Simulation summary

When an O atom (bonded to 2 In, 1 Ga and 1 Zn; 3.18 Å from the defect) at an O vacancy (charge +2; the missing O was bonded to 1 In, 1 Ga and 1 Zn; nearest metals In at 2.1 Å, Ga at 2.3 Å, Zn at 2.4 Å, In at 3.0 Å and In at 3.4 Å) in non-crystalline InGaZnO₄ is calculated with HSE06 on r2SCAN geometries (remark: such values missed their lab check; a learned potential made the glass), the ¹⁷O quadrupole coupling constant (C_Q) is -2.87 MHz.

We ran HSE06-D3(BJ)//r2SCAN+rVV10 on the reaction Al (adatom) + In (top layer) → Al (top layer) + In (adatom) (an adatom's exchange into the top layer) on clean InAs(110) (1.57 nm² cell) (remark: not checked against measurements; its electronic state is in doubt) and found that its energy change of the reaction is -0.86 eV.

We ran r2SCAN+rVV10 on a free-standing (1̄01) slab of monoclinic (P21/c) HfO₂ with 8 cation layers (bare slab subjected to a biaxial strain of -3%) (remark: the same calculation in HSE06 missed its lab check; the k-mesh can miss a band edge) and found that its ionisation potential from the bulk valence band maximum averaged over the two faces is 6.91 eV.

When the etch step (*Si)2(*SiH)GeH + H(g) → (*Si)2GeH2 + *SiH• (H• breaking the Ge-Si dimer bond, from the Ge side) on H-terminated Si₀.₅Ge₀.₅(100)-(2×1) surface with one H per dimer atom (bonded neighbors of one Ge in the initial state: H (1.54 Å), Si (2.40 Å), Si (2.41 Å), Si (2.44 Å), lateral cell area 1.22 nm²) is calculated with RPBE//r2SCAN+rVV10 (remark: not checked against measurements; one random arrangement of the alloy), the reaction energy from the separated reactants to the product is -0.94 eV.

When Ir at an interstitial site in beta-silicon nitride in P6₃/m (net magnetization 0 μB (q = +3), 1 μB (q = +2)) is calculated with HISS (remark: such values missed their lab check), the classical (Franck-Condon) emission energy for radiative electron capture at charge +3 is 4.52 eV and the Franck-Condon photoionization energy for hole release from charge +3 is 2.11 eV.

We ran hybrid DFT (HSE06) on the Ge vacancy in argutite (germanium dioxide) (charge -1, spin 1/2, about Cs symmetry, nucleus: Ge with 6 O at 1.73 to 2.03 Å, 2.86 Å from the atom with the most spin) (remark: the state is in doubt; the isotropic part lacks core polarization) and found that its isotropic ⁷³Ge hyperfine constant is 3.52 MHz and its anisotropic ⁷³Ge hyperfine coupling constant b (A∥ = a + 2b) is 0.13 MHz.

When the isolated neutral Mo–Tc diatomic system (pair energy minus the sum of the isolated-atom energies, lowest state found) is calculated with scalar-relativistic Hartree-Fock (remark: not checked against measurements), the interatomic potential at 0.7 Å is 885.5 eV, the interatomic potential at 0.8 Å is 526.9 eV, the interatomic potential at 0.9 Å is 309.5 eV, the interatomic potential at 1 Å is 183.3 eV, the interatomic potential at 1.1 Å is 110.0 eV and the interatomic potential at 1.2 Å is 66.79 eV.

We ran harmonic transition-state theory on optB88-vdW//rev-vdW-DF2 on the formation of TiBr₂* and an adsorbed nitrogen atom from TiNBr₂* on nitrogen/titanium-terminated TiN(100) (remark: the same calculation in rev-vdW-DF2 missed its lab check on barriers) and found that its log10(k1/s⁻¹), forward step, T = 200 °C is -18.6, its log10(k1/s⁻¹), forward step, T = 300 °C is -13.1, its log10(k1/s⁻¹), forward step, T = 400 °C is -9.2 and its log₁₀(k_−1/s⁻¹), reverse step, per site with θ = 1 for each reacting adsorbate, T = 300 °C is 11.3.

When an O vacancy in amorphous In-Ga oxide (In:Ga = 3:1) (180-atom sample no. 7) is calculated with HISS + transition-state theory with r2SCAN prefactors (remark: a learned potential made the glass; not checked against measurements), the activation energy for defect diffusion (charge +2, 100–400 °C) is 1.61 eV and the log₁₀(D₀ / cm² s⁻¹) for charge state +2, 100–400 °C is -2.7.

We ran DFT (r2SCAN) on the complex formed by Si on the Al site and the O vacancy in corundum (alumina) (in the q = -1 charge state) and found that its mean Bader charge per atom for 3 O atoms lying 3.0 Å from the defect center is -1.66 e, its net atomic charge from Bader analysis for one Al atom 3.1 Å from the center of the defect is 2.51 e, its net atomic charge from Bader analysis for one O atom 3.3 Å from the center of the defect is -1.68 e, its net atomic charge from Bader analysis for one O atom 3.4 Å from the center of the defect is -1.69 e, its net atomic charge from Bader analysis for one Al atom 3.5 Å from the center of the defect is 2.51 e and its net atomic charge from Bader analysis for one Al atom 4.0 Å from the center of the defect is 2.50 e.

We ran rev-vdW-DF2 on a single In-for-W substitution in the uppermost atomic plane of W(100) and found that its height h of In above the top atoms of the bare surface is 0.53 angstrom, its In displacement from the ideal lattice site is 0.58 angstrom, its In–W NN distance is 3.01 angstrom, its partial charge on In from Bader analysis is 0.05 e and its greatest distance moved by a host atom is 0.27 angstrom.

We ran DFT (r2SCAN) on wurtzite ZnO with Be on 8.33% of the cation sites (stress-free, one quasi-random Zn44Be4O48 cell) (remark: not checked against measurements) and found that its cell length a is 3.188 angstrom and its c is 5.138 angstrom.